Computed values

Q: What does r2SCAN+rVV10 give for I-4 Ni3P(100) on I4/mmm TaNi2(001)?
A: The interface separation energy is 4.49 J/m², the shortest interatomic distance across the interface is 2.14 Å and the junction contact potential is -0.42 eV.

Q: What does a dielectric-dependent hybrid + spin-orbit coupling give for β-Al0.5In0.5GaO3/β-Al0.25Ga1.75O3 on β-Ga2O3(010)?
A: The conduction band offset ΔEc (positive if lower in β-Al0.5In0.5GaO3) is 0.371 eV, the calculated energy gap of β-Al0.5In0.5GaO3 is 4.691 eV and the calculated energy gap of β-Al0.25Ga1.75O3 is 5.240 eV.

Q: What does r2SCAN+rVV10 give for a film of Im-3m sodium(110) on P2/c gadolinium tantalate (001) (remark: this method failed a lab check: work of separation)?
A: The interface separation energy is 0.57 J/m².

Q: What does r2SCAN+rVV10 with HSE06 band edges give for Fm-3m LaTe(100) on P213 RuSi(100) (remark: this method failed a lab check: a barrier's change between two metals on one substrate)?
A: The n-type Schottky barrier is 0.44 eV and the p-type Schottky barrier is 0.26 eV.

Task: estimate the r2SCAN+rVV10 result for Ti(0001) on YF3(001) (β-YF3 structure) (remark: this method failed a lab check: a work of adhesion's change between two substrates).
Answer: work of interfacial separation per unit area 1.47 J/m², work of adhesion (capped at twice the metal surface energy) 1.47 J/m² and contact angle 113 degrees

Q: What does r²SCAN give for Sb in place of Ge or Si at the interface of PtSi(110) on Si0.5Ge0.5(111) (1.25×10¹⁴ per cm²) (remark: a lone dopant may differ; an idealized interface; this method failed its lab check)?
A: The relative energy when substituting for Ge in the first Si0.5Ge0.5 atomic layer (main interface site = 0) is 0.00 eV, the relative energy when substituting for Si in the first Si0.5Ge0.5 atomic layer (main interface site = 0) is 0.09 eV and the energy difference ΔE (Si site in the bulk-like region of PtSi minus main interfacial site) is 1.75 eV.

Q: What does r2SCAN+rVV10 give for a film of C2/c Ba2ZnO3(010) on R3m germanium telluride (11-20)?
A: The interface separation energy is 0.36 J/m², the shortest interatomic distance across the interface is 3.59 Å and the interfacial dipole energy is -1.40 eV.

Q: What does r²SCAN give for a CrRu/a-Al2O3 stack (remark: a learned potential made the glass)?
A: The separated-electrode WF is 4.187 eV and the rigid work of separation is 2.084 J/m².

Q: What does r2SCAN with hybrid band edges give for an a-Si0.5Ti0.5O1.71N0.19 gate dielectric on 4H-SiC (remark: a learned potential made the glass; this method failed a lab check: barrier for electrons)?
A: The conduction band offset ΔEc (positive if lower in 4H-SiC) is 0.677 eV.

Task: estimate the r2SCAN+rVV10 with HSE06 band edges result for single-layer tungsten diselenide supported on vanadium(100) (remark: the sheet didn't stay whole; this method failed a lab check: a barrier's change between two contacts, against spectra).
Answer: n-type Schottky barrier 0.754 eV and p-type Schottky barrier 0.995 eV

Q: What does r2SCAN+rVV10 with dielectric-dependent hybrid r2SCAN band edges give for I-42d zinc silicon arsenide (110) with a P-4m2 AlInP2(100) [zincblende (110)] overlayer (remark: not checked against measurements)?
A: The valence band offset ΔEv (positive if lower in ZnSiAs2) is -0.56 eV and the conduction band offset ΔEc (positive if lower in ZnSiAs2) is 0.04 eV.

Q: What does a dielectric-dependent hybrid + spin-orbit coupling give for KNbO3/Sr0.5Pb0.5TiO3 on PrScO3(001)?
A: The valence band offset ΔEv (positive if lower in Sr0.5Pb0.5TiO3) is -0.732 eV, the calculated energy gap of KNbO3 is 2.821 eV and the calculated energy gap of Sr0.5Pb0.5TiO3 is 2.640 eV.

Q: What does r2SCAN+rVV10 give for a film of P4/nmm lead chlorofluoride (001) on P4mm lead titanate (100)?
A: The interface separation energy is 0.66 J/m², the shortest interatomic distance across the interface is 2.64 Å and the interfacial dipole energy is -0.46 eV.

Task: estimate the r2SCAN+rVV10 result for a film of Fm-3m thorium(111) on P6_3/mcm Sc5Si3(0001).
Answer: interface separation energy 2.36 J/m², shortest interatomic distance across the interface 2.95 Å and junction contact potential -0.36 eV

Task: estimate the a dielectric-dependent hybrid + spin-orbit coupling result for the junction between β-(AlxGa1−x)2O3 (x = 0.25) and β-Al0.5In0.25Ga1.25O3 grown on β-Al0.5Ga1.5O3(001) (remark: this method failed a lab check: barrier for holes).
Answer: valence band offset ΔEv (positive if lower in β-Al0.5In0.25Ga1.25O3) -0.067 eV

Task: estimate the r2SCAN+rVV10 result for a film of I4_1/amd dimolybdenum nitride (001) on R-3m diyttrium carbide (0001).
Answer: interface separation energy 2.95 J/m², shortest interatomic distance across the interface 2.48 Å and junction contact potential -0.31 eV